Calculated properties

Q: What does harmonic transition-state theory on optB88-vdW//rev-vdW-DF2 give for the H-transfer step from adsorbed C2H5 to the Ru(10-11) surface, C2H5* → C2H4* + H* (remark: the same calculation in rev-vdW-DF2 missed its lab check on barriers)?
A: The log10 of the forward rate constant in s⁻¹ (200 °C) is 10.6, the log10 of the forward rate constant in s⁻¹ (300 °C) is 11.0, the log10 of the forward rate constant in s⁻¹ (400 °C) is 11.3 and the log10 of the backward rate constant in s⁻¹ (300 °C, per site at unit coverages) is 6.8.

Task: estimate the PBE0-D3(BJ)/SMD//B3LYP-D4 with no outer waters and a literature proton hydration energy result for the conversion of aqueous [Cr(H2O)6]²⁺ to [Cr(OH)(H2O)4]⁺ and H⁺ accompanied by loss of one H2O (remark: the same calculation in ωB97M-V/SMD missed its lab check; the method's mean absolute error on like measurements is 4.1 log units).
Answer: pKa at 25 °C 6.8

Task: estimate the transition-state theory with Eckart tunneling on ωB97M-V//ωB97X-D3(BJ) result for the gas-phase ligand exchange Ru(C2H5)Cp(CO)2 + AlH3 → RuH(C2H5)(CO)2 + AlH2Cp (remark: not checked against measurements).
Answer: log10 of the reaction probability per collision (100 °C, high-pressure limit) -12.2, log10 of the reaction probability per collision (200 °C, high-pressure limit) -10.3, log10 of the reaction probability per collision (300 °C, high-pressure limit) -9.3 and log10 of the reaction probability per collision (400 °C, high-pressure limit) -8.6

Task: estimate the r2SCAN+rVV10 result for the reaction HfCp(NMe2)3 → Hf(C5H5)(NMe2)2* + NMe2* (HfCp(NMe2)3 = (cyclopentadienyl)tris(dimethylamido)hafnium) at a full inhibitor layer of benzotriazole (bound by benzotriazole → C6H4N3* + ½ H2; 4.7 per nm²) on bare Cu(111) slab (1.48 nm² cell) (remark: not checked against measurements; a surface atom is drawn up, over an unknown barrier; from a constrained structure, not a true saddle).
Answer: transition-state energy (relative to the separated reactants) 3.10 eV, activation barrier (from the adsorbed state) 3.75 eV and shift of the transition-state energy by the inhibitor (inhibited less uninhibited surface, each at its best site) 3.88 eV

Q: What does LAK on r2SCAN geometries give for a Ga atom (bonded to 5 O; 2.77 Å from the defect) at interstitial H (charge -1; as H on metal; nearest metals In at 1.9 Å, In at 2.0 Å, Ga at 2.8 Å, Ga at 3.0 Å and In at 3.1 Å) in a-InGaZnO (In:Ga:Zn = 10:1:1) (remark: such values missed their lab check; a learned potential made the glass; usually not the lowest form at this charge)?
A: The quadrupole coupling C_Q of ⁷¹Ga is 19.3 MHz.

Q: What does LAK ΔSCF on r2SCAN geometries give for a Ga atom (neighbours O at 1.80, 1.84 and 1.87 Å; H at 1.72 Å; nearest metal In at 3.15 Å; 1.72 Å from the defect) at an O vacancy holding one H (charge -1; as H on metal; the missing O was bonded to 2 In, 1 Ga and 1 Zn; nearest metals Zn at 1.9 Å, Ga at 2.0 Å, In at 2.6 Å, In at 2.8 Å and Ga at 3.2 Å) in a-InGaZnO4 at a low density of 5.53 g/cm³ (remark: not checked against measurements; a learned potential made the glass; metals trap two of the electrons, and in HSE06 such forms are almost never as stable as charge +1; without the cell's charged background, about 0.2 eV higher per unit of positive charge)?
A: The core-level Ga 2p binding-energy shift (relative to its element's mean in the defect-free film) is 0.25 eV.

Q: What does DD-r2SCAN give for a substitutional S impurity at the O site (SO) in α-quartz SiO2 [P3_221, No. 154] (net spin 1 μB at charge +1 and 0 μB at charge 0)?
A: The transition level above valence band (+1/0) is 3.22 eV and the transition level below conduction band (+1/0) is 7.36 eV.

Task: estimate the harmonic transition-state theory on RPBE//rev-vdW-DF2 result for the elementary step Mo(NH2)Br* → Mo(NH2)* + Br* on β-Mo2N(001) (Mo/N termination).
Answer: log10 of the backward rate constant in s⁻¹ (300 °C, per site at unit coverages) 12.5

Q: What does r2SCAN+rVV10 give for anatase TiO2(001) with 4.7 terminal OH nm⁻², after Br substitution of 4.7 OH nm⁻² (1.28 nm² cell)?
A: The mean Bader charge (added Br bonded to 1 Ti) is -0.49 e and the mean Br-Ti bond length (added Br bonded to 1 Ti) is 2.397 Å.

Task: estimate the binary-encounter-Bethe (BEB) theory on Hartree-Fock orbitals with an ωB97M-V threshold result for gaseous SbS (name: antimony monosulfide) (remark: not checked against measurements).
Answer: total electron-impact ionization cross section at 8 eV 0.0388 Å², total electron-impact ionization cross section at 10 eV 0.483 Å², total electron-impact ionization cross section at 12 eV 1.40 Å², total electron-impact ionization cross section at 15 eV 3.15 Å², total electron-impact ionization cross section at 20 eV 5.31 Å² and total electron-impact ionization cross section at 30 eV 7.65 Å²

Task: estimate the r2SCAN+rVV10 result for a 5-atom Ru cluster on bare AlN(10-10) (lowest heaped or upright form).
Answer: shortest Ru-Ru distance within the cluster 2.24 Å, shortest distance to a surface N atom 2.23 Å, net Bader charge on the cluster -0.48 e, net Hirshfeld spin moment on the cluster 1.9 μB and adhesion energy against the free cluster frozen in this shape (positive if bound) 8.51 eV

Task: estimate the LDA result for Gd-doped wurtzite AlN with Gd on 8.33% of cation sites ((0001) film at -1% biaxial strain, one quasi-random Al44Gd4N48 cell, uniform polarization reversal through the layered hexagonal structure) (remark: the same calculation in r2SCAN+rVV10 missed its lab check; real films switch at far lower fields).
Answer: intrinsic coercive field from the path's steepest slope (forward) 38.6 MV/cm and intrinsic coercive field from the path's steepest slope (backward) 38.5 MV/cm

Task: estimate the r2SCAN + one-dimensional multiphonon theory with HSE06 coupling result for a substitutional Mn impurity at the Zn site (MnZn) in ZnO (net spin 4 μB at charge +1 and 5 μB at charge 0) (remark: from an extrapolated curve; such values missed their lab check badly, and real capture can be far faster).
Answer: direct multiphonon capture cross-section at 300 K (hole capture at charge 0) 1e-14 cm²

Task: estimate the scalar-relativistic r2SCAN result for the isolated neutral K–Cu diatomic system (lowest electronic state found).
Answer: highest occupied orbital energy (0.2 Å apart) -4.18 eV, highest occupied orbital energy (0.25 Å apart) -5.42 eV, highest occupied orbital energy (0.3 Å apart) -4.90 eV, highest occupied orbital energy (0.35 Å apart) -4.48 eV, highest occupied orbital energy (0.4 Å apart) -4.25 eV and highest occupied orbital energy (0.45 Å apart) -4.55 eV

Q: What does PBEsol give for H at the Σ9 (114)[1-10] symmetric tilt grain boundary in bcc Mo (one solute atom per 0.84 nm²) (remark: only its sign in r2SCAN was checked against measurements)?
A: The Rice-Wang change in the work of separation per solute atom (negative if embrittling) (solute at its most stable site on either fracture surface) is -0.39 eV.

Q: What does r2SCAN+rVV10//rev-vdW-DF2 give for the reaction Ti(CH3NCH2)* → Ti* + CH3NCH2* on N/Ti-terminated TiN(100) (remark: this method puts whole depositions too far uphill)?
A: The reaction energy (each species adsorbed separately) is 1.90 eV.